First-principles data

HfNbO8Ta2 (Imm2), +1.6% (100) biaxial strain
functional: PBE
volume: 12.5 Å³ per atom